DFT (PBEsol) run on α-cristobalite SiO2(101) with 4.9 single silanols per nm², band of the antisymmetric N-C stretch of CH3 bonded to N (3 modes per cell) at the reacting site after the step Zn-O-H* + Hf(NMe2)4 → Zn-O-Hf(NMe2)3* + HNMe2 (earlier: ZnMe2 binds at O-H and loses Me as CH4, then H2O replaces the grafted group's Me with OH, releasing CH4), 1.6 nm² cell (remark: the product may have lower forms) finished: mean bond length ⟨r⟩ of the stretching bonds = 1.452 Å